| Formula | Symmetry | System | Theory | Linear thermal expansion at 300 K in dynamics under a universal potential [10⁻⁶/K] |
|---|---|---|---|---|
| Cs2Zn3S4 | No. 72 | temperature: 1200 | PET-MAD, by classical dynamics at 300 K | 21.2 |
| Ba2CaH6 | No. 189 | temperature: 800 | PET-MAD, by classical dynamics at 300 K | 33.2 |
| B33 ZrAl | - | temperature: 1200 | PET-MAD, by classical dynamics at 300 K | 8.8 |